## BeZnSi2P4 (I-4), holes
HSE06 with spin–orbit coupling results
Seebeck coefficient at 900 K and a carrier concentration of 1e+18 cm⁻³: 709 μV/K
Seebeck coefficient at 900 K and a carrier concentration of 1e+19 cm⁻³: 511 μV/K
Seebeck coefficient at 900 K and a carrier concentration of 1e+20 cm⁻³: 315 μV/K
Seebeck coefficient at 900 K and a carrier concentration of 1e+21 cm⁻³: 138 μV/K

## La2SnO5 (Pnma), holes
r²SCAN with spin–orbit coupling results
remark: The holes are so heavy that they may hop rather than move in bands, which the calculation assumes
Seebeck coefficient at 900 K and a carrier concentration of 1e+18 cm⁻³: 850 μV/K
Seebeck coefficient at 900 K and a carrier concentration of 1e+19 cm⁻³: 652 μV/K
Seebeck coefficient at 900 K and a carrier concentration of 1e+20 cm⁻³: 454 μV/K
Seebeck coefficient at 900 K and a carrier concentration of 1e+21 cm⁻³: 256 μV/K

## kurgantaite SrCaB5O9Cl·H2O, CB electrons
HSE06 with spin–orbit coupling results
Seebeck coefficient at 900 K and a carrier concentration of 1e+18 cm⁻³: -557 μV/K
Seebeck coefficient at 900 K and a carrier concentration of 1e+19 cm⁻³: -360 μV/K
Seebeck coefficient at 900 K and a carrier concentration of 1e+20 cm⁻³: -175 μV/K

## CuInZrSe2S (Cmcm), holes
HSE06 with spin–orbit coupling results
Seebeck coefficient at 900 K and a carrier concentration of 1e+18 cm⁻³: 360 μV/K
Seebeck coefficient at 900 K and a carrier concentration of 1e+19 cm⁻³: 404 μV/K
Seebeck coefficient at 900 K and a carrier concentration of 1e+20 cm⁻³: 223 μV/K
Seebeck coefficient at 900 K and a carrier concentration of 1e+21 cm⁻³: 78 μV/K

## Ba3Sb2P (P-62m), holes
r²SCAN with spin–orbit coupling results
remark: The undoped crystal's own electrons and holes change the coefficient by 10 μV/K or more up to 10¹⁹ per cm³ at 600 K and up to 10²⁰ at 900 K, and the second set's often at heavier doping and lower temperature too. Those values, of which some even have their sign reversed, hang on the gap, and on giving electrons and holes the same relaxation time. r2SCAN usually makes a gap too narrow. HSE06 gives these bands a gap of 0.62 eV
Seebeck coefficient at 900 K and a carrier concentration of 1e+18 cm⁻³: -269 μV/K
Seebeck coefficient at 900 K and a carrier concentration of 1e+19 cm⁻³: -145 μV/K
Seebeck coefficient at 900 K and a carrier concentration of 1e+20 cm⁻³: 194 μV/K
Seebeck coefficient at 900 K and a carrier concentration of 1e+21 cm⁻³: 81 μV/K

## PdSe6Br2 (P-1), holes
r²SCAN with spin–orbit coupling results
remark: The undoped crystal's own electrons and holes change the coefficient by 10 μV/K or more up to 10¹⁹ per cm³ at 900 K, and the second set's often at heavier doping and lower temperature too. Those values hang on the gap, and on giving electrons and holes the same relaxation time. r2SCAN usually makes a gap too narrow. HSE06 gives these bands a gap of 1.60 eV
Seebeck coefficient at 900 K and a carrier concentration of 1e+18 cm⁻³: 48 μV/K
Seebeck coefficient at 900 K and a carrier concentration of 1e+19 cm⁻³: 468 μV/K
Seebeck coefficient at 900 K and a carrier concentration of 1e+20 cm⁻³: 313 μV/K
Seebeck coefficient at 900 K and a carrier concentration of 1e+21 cm⁻³: 143 μV/K

## BaCaSi (Pnma), electrons
r²SCAN with spin–orbit coupling results
remark: The undoped crystal's own electrons and holes change the coefficient by 10 μV/K or more up to 10¹⁸ per cm³ at 600 K and up to 10¹⁹ at 900 K, and the second set's often at heavier doping and lower temperature too. Those values hang on the gap, and on giving electrons and holes the same relaxation time. r2SCAN usually makes a gap too narrow. HSE06 gives these bands a gap of 0.68 eV
Seebeck coefficient at 900 K and a carrier concentration of 1e+18 cm⁻³: -189 μV/K
Seebeck coefficient at 900 K and a carrier concentration of 1e+19 cm⁻³: -253 μV/K
Seebeck coefficient at 900 K and a carrier concentration of 1e+20 cm⁻³: -182 μV/K
Seebeck coefficient at 900 K and a carrier concentration of 1e+21 cm⁻³: -87 μV/K

## Sn2OF2 (C2/m), electrons
r²SCAN with spin–orbit coupling results
Seebeck coefficient at 900 K and a carrier concentration of 1e+18 cm⁻³: -687 μV/K
Seebeck coefficient at 900 K and a carrier concentration of 1e+19 cm⁻³: -490 μV/K
Seebeck coefficient at 900 K and a carrier concentration of 1e+20 cm⁻³: -299 μV/K
Seebeck coefficient at 900 K and a carrier concentration of 1e+21 cm⁻³: -137 μV/K

## Ba3ZrTi2O9 (P-3m1), electrons
r²SCAN with spin–orbit coupling results
Seebeck coefficient at 900 K and a carrier concentration of 1e+18 cm⁻³: -766 μV/K
Seebeck coefficient at 900 K and a carrier concentration of 1e+19 cm⁻³: -567 μV/K
Seebeck coefficient at 900 K and a carrier concentration of 1e+20 cm⁻³: -370 μV/K
Seebeck coefficient at 900 K and a carrier concentration of 1e+21 cm⁻³: -178 μV/K

## Ca2Zn2As3 (C2/m), electrons
HSE06 with spin–orbit coupling results
Seebeck coefficient at 900 K and a carrier concentration of 1e+18 cm⁻³: -307 μV/K
Seebeck coefficient at 900 K and a carrier concentration of 1e+19 cm⁻³: -394 μV/K
Seebeck coefficient at 900 K and a carrier concentration of 1e+20 cm⁻³: -209 μV/K
Seebeck coefficient at 900 K and a carrier concentration of 1e+21 cm⁻³: -57 μV/K

## Ba2Sr(PO4)2 (R-3m), CB electrons
r²SCAN with spin–orbit coupling results
Seebeck coefficient at 900 K and a carrier concentration of 1e+18 cm⁻³: -756 μV/K
Seebeck coefficient at 900 K and a carrier concentration of 1e+19 cm⁻³: -558 μV/K
Seebeck coefficient at 900 K and a carrier concentration of 1e+20 cm⁻³: -361 μV/K
Seebeck coefficient at 900 K and a carrier concentration of 1e+21 cm⁻³: -176 μV/K

## Y3Al5O12 garnet, holes
HSE06 hybrid DFT results
Seebeck coefficient at 900 K and a carrier concentration of 1e+18 cm⁻³: 825 μV/K
Seebeck coefficient at 900 K and a carrier concentration of 1e+19 cm⁻³: 626 μV/K
Seebeck coefficient at 900 K and a carrier concentration of 1e+20 cm⁻³: 428 μV/K
Seebeck coefficient at 900 K and a carrier concentration of 1e+21 cm⁻³: 233 μV/K

## strontium orthovanadate (R-3m), holes
r²SCAN with spin–orbit coupling results
Seebeck coefficient at 900 K and a carrier concentration of 1e+18 cm⁻³: 854 μV/K
Seebeck coefficient at 900 K and a carrier concentration of 1e+19 cm⁻³: 656 μV/K
Seebeck coefficient at 900 K and a carrier concentration of 1e+20 cm⁻³: 457 μV/K
Seebeck coefficient at 900 K and a carrier concentration of 1e+21 cm⁻³: 258 μV/K

## Sm3AuO6 (P-1), CB electrons
HSE06 hybrid DFT results
Seebeck coefficient at 900 K and a carrier concentration of 1e+18 cm⁻³: -724 μV/K
Seebeck coefficient at 900 K and a carrier concentration of 1e+19 cm⁻³: -526 μV/K
Seebeck coefficient at 900 K and a carrier concentration of 1e+20 cm⁻³: -328 μV/K
Seebeck coefficient at 900 K and a carrier concentration of 1e+21 cm⁻³: -131 μV/K

## Ba5P4 (Cmce), CB electrons
r²SCAN with spin–orbit coupling results
remark: The undoped crystal's own electrons and holes change the coefficient by 10 μV/K or more up to 10¹⁸ per cm³ at 900 K, and the second set's often at heavier doping and lower temperature too. Those values hang on the gap, and on giving electrons and holes the same relaxation time. r2SCAN usually makes a gap too narrow. HSE06 gives these bands a gap of 1.52 eV
Seebeck coefficient at 900 K and a carrier concentration of 1e+18 cm⁻³: -300 μV/K
Seebeck coefficient at 900 K and a carrier concentration of 1e+19 cm⁻³: -584 μV/K
Seebeck coefficient at 900 K and a carrier concentration of 1e+20 cm⁻³: -395 μV/K
Seebeck coefficient at 900 K and a carrier concentration of 1e+21 cm⁻³: -192 μV/K

## In2SiTe (I-42d), electrons
r²SCAN with spin–orbit coupling results
remark: The undoped crystal's own electrons and holes change the coefficient by 10 μV/K or more up to 10¹⁸ per cm³ at 900 K, and the second set's often at heavier doping and lower temperature too. Those values hang on the gap, and on giving electrons and holes the same relaxation time. r2SCAN usually makes a gap too narrow. HSE06 gives these bands a gap of 0.98 eV
Seebeck coefficient at 900 K and a carrier concentration of 1e+18 cm⁻³: -425 μV/K
Seebeck coefficient at 900 K and a carrier concentration of 1e+19 cm⁻³: -285 μV/K
Seebeck coefficient at 900 K and a carrier concentration of 1e+20 cm⁻³: -198 μV/K

## La3SbO7 (Cmcm), CB electrons
HSE06 with spin–orbit coupling results
Seebeck coefficient at 900 K and a carrier concentration of 1e+18 cm⁻³: -574 μV/K
Seebeck coefficient at 900 K and a carrier concentration of 1e+19 cm⁻³: -377 μV/K
Seebeck coefficient at 900 K and a carrier concentration of 1e+20 cm⁻³: -190 μV/K
Seebeck coefficient at 900 K and a carrier concentration of 1e+21 cm⁻³: -55 μV/K

## DyRh3C (Pm-3m), CB electrons
r²SCAN with spin–orbit coupling results
remark: The undoped crystal's own electrons and holes change the coefficient by 10 μV/K or more up to 10²¹ per cm³ at 300 K, up to 10²¹ at 600 K and up to 10²¹ at 900 K, and the second set's often at heavier doping and lower temperature too. Those values hang on the overlap, and on giving electrons and holes the same relaxation time. r2SCAN can close a real gap. In the DFT code and without spin-orbit coupling, HSE06 gives these bands no gap
Seebeck coefficient at 900 K and a carrier concentration of 1e+18 cm⁻³: -7 μV/K
Seebeck coefficient at 900 K and a carrier concentration of 1e+19 cm⁻³: -7 μV/K
Seebeck coefficient at 900 K and a carrier concentration of 1e+20 cm⁻³: -10 μV/K
Seebeck coefficient at 900 K and a carrier concentration of 1e+21 cm⁻³: -27 μV/K

## SnGe(PO4)2 (C2/m), electrons
r²SCAN with spin–orbit coupling results
Seebeck coefficient at 900 K and a carrier concentration of 1e+18 cm⁻³: -741 μV/K
Seebeck coefficient at 900 K and a carrier concentration of 1e+19 cm⁻³: -543 μV/K
Seebeck coefficient at 900 K and a carrier concentration of 1e+20 cm⁻³: -350 μV/K
Seebeck coefficient at 900 K and a carrier concentration of 1e+21 cm⁻³: -174 μV/K

## B1 lanthanum mononitride, CB electrons
HSE06 with spin–orbit coupling results
Seebeck coefficient at 900 K and a carrier concentration of 1e+18 cm⁻³: -239 μV/K
Seebeck coefficient at 900 K and a carrier concentration of 1e+19 cm⁻³: -366 μV/K
Seebeck coefficient at 900 K and a carrier concentration of 1e+20 cm⁻³: -210 μV/K
Seebeck coefficient at 900 K and a carrier concentration of 1e+21 cm⁻³: -73 μV/K

## Ba8PtSi2O14 (C2/m), holes
HSE06 with spin–orbit coupling results
remark: The holes are so heavy that they may hop rather than move in bands, which the calculation assumes
Seebeck coefficient at 900 K and a carrier concentration of 1e+18 cm⁻³: 751 μV/K
Seebeck coefficient at 900 K and a carrier concentration of 1e+19 cm⁻³: 553 μV/K
Seebeck coefficient at 900 K and a carrier concentration of 1e+20 cm⁻³: 354 μV/K

## Ca(OH)2 (P21/c), holes
HSE06 with spin–orbit coupling results
Seebeck coefficient at 900 K and a carrier concentration of 1e+18 cm⁻³: 836 μV/K
Seebeck coefficient at 900 K and a carrier concentration of 1e+19 cm⁻³: 637 μV/K
Seebeck coefficient at 900 K and a carrier concentration of 1e+20 cm⁻³: 439 μV/K
Seebeck coefficient at 900 K and a carrier concentration of 1e+21 cm⁻³: 242 μV/K

## cesium trifluoromethanolate (P2_1/c), CB electrons
r²SCAN with spin–orbit coupling results
Seebeck coefficient at 900 K and a carrier concentration of 1e+18 cm⁻³: -559 μV/K
Seebeck coefficient at 900 K and a carrier concentration of 1e+19 cm⁻³: -362 μV/K
Seebeck coefficient at 900 K and a carrier concentration of 1e+20 cm⁻³: -176 μV/K

## YbAuSb (P6_3mc), holes
r²SCAN with spin–orbit coupling results
remark: The undoped crystal's own electrons and holes change the coefficient by 10 μV/K or more up to 10²¹ per cm³ at 300 K, up to 10²¹ at 600 K and up to 10²¹ at 900 K, and the second set's often at heavier doping and lower temperature too. Those values, of which some even have their sign reversed, hang on the overlap, and on giving electrons and holes the same relaxation time. r2SCAN can close a real gap
Seebeck coefficient at 900 K and a carrier concentration of 1e+18 cm⁻³: -107 μV/K
Seebeck coefficient at 900 K and a carrier concentration of 1e+19 cm⁻³: -107 μV/K
Seebeck coefficient at 900 K and a carrier concentration of 1e+20 cm⁻³: -108 μV/K
Seebeck coefficient at 900 K and a carrier concentration of 1e+21 cm⁻³: -115 μV/K

## calcium fluorotitanate (Fm-3m), holes
HSE06 with spin–orbit coupling results
remark: The holes are so heavy that they may hop rather than move in bands, which the calculation assumes
Seebeck coefficient at 900 K and a carrier concentration of 1e+18 cm⁻³: 904 μV/K
Seebeck coefficient at 900 K and a carrier concentration of 1e+19 cm⁻³: 706 μV/K
Seebeck coefficient at 900 K and a carrier concentration of 1e+20 cm⁻³: 508 μV/K
Seebeck coefficient at 900 K and a carrier concentration of 1e+21 cm⁻³: 308 μV/K

## PdSe2 (C2/c), holes
HSE06 with spin–orbit coupling results
Seebeck coefficient at 900 K and a carrier concentration of 1e+18 cm⁻³: -121 μV/K
Seebeck coefficient at 900 K and a carrier concentration of 1e+19 cm⁻³: 296 μV/K
Seebeck coefficient at 900 K and a carrier concentration of 1e+20 cm⁻³: 375 μV/K
Seebeck coefficient at 900 K and a carrier concentration of 1e+21 cm⁻³: 187 μV/K

## Cu2InAlS4 (I-42m), electrons
r²SCAN with spin–orbit coupling results
remark: The undoped crystal's own electrons and holes change the coefficient by 10 μV/K or more up to 10¹⁸ per cm³ at 900 K, and the second set's often at heavier doping and lower temperature too. Those values hang on the gap, and on giving electrons and holes the same relaxation time. r2SCAN usually makes a gap too narrow. HSE06 gives these bands a gap of 1.75 eV
Seebeck coefficient at 900 K and a carrier concentration of 1e+18 cm⁻³: -422 μV/K
Seebeck coefficient at 900 K and a carrier concentration of 1e+19 cm⁻³: -258 μV/K
Seebeck coefficient at 900 K and a carrier concentration of 1e+20 cm⁻³: -112 μV/K

## MgMoO4·H2O (P-1), CB electrons
HSE06 with spin–orbit coupling results
Seebeck coefficient at 900 K and a carrier concentration of 1e+18 cm⁻³: -822 μV/K
Seebeck coefficient at 900 K and a carrier concentration of 1e+19 cm⁻³: -624 μV/K
Seebeck coefficient at 900 K and a carrier concentration of 1e+20 cm⁻³: -426 μV/K
Seebeck coefficient at 900 K and a carrier concentration of 1e+21 cm⁻³: -230 μV/K

## HgZn3S4 (P-43m), holes
r²SCAN with spin–orbit coupling results
Seebeck coefficient at 900 K and a carrier concentration of 1e+18 cm⁻³: 757 μV/K
Seebeck coefficient at 900 K and a carrier concentration of 1e+19 cm⁻³: 559 μV/K
Seebeck coefficient at 900 K and a carrier concentration of 1e+20 cm⁻³: 361 μV/K
Seebeck coefficient at 900 K and a carrier concentration of 1e+21 cm⁻³: 174 μV/K

## chalcopyrite silver thioaluminate, CB electrons
HSE06 with spin–orbit coupling results
Seebeck coefficient at 900 K and a carrier concentration of 1e+18 cm⁻³: -456 μV/K
Seebeck coefficient at 900 K and a carrier concentration of 1e+19 cm⁻³: -262 μV/K
Seebeck coefficient at 900 K and a carrier concentration of 1e+20 cm⁻³: -101 μV/K

## Ca3Lu4O9 (R3), CB electrons
r²SCAN with spin–orbit coupling results
Seebeck coefficient at 900 K and a carrier concentration of 1e+18 cm⁻³: -531 μV/K
Seebeck coefficient at 900 K and a carrier concentration of 1e+19 cm⁻³: -335 μV/K
Seebeck coefficient at 900 K and a carrier concentration of 1e+20 cm⁻³: -154 μV/K

## PtTiO4 (I4_1md), holes
HSE06 with spin–orbit coupling results
Seebeck coefficient at 900 K and a carrier concentration of 1e+18 cm⁻³: 782 μV/K
Seebeck coefficient at 900 K and a carrier concentration of 1e+19 cm⁻³: 584 μV/K
Seebeck coefficient at 900 K and a carrier concentration of 1e+20 cm⁻³: 387 μV/K
Seebeck coefficient at 900 K and a carrier concentration of 1e+21 cm⁻³: 195 μV/K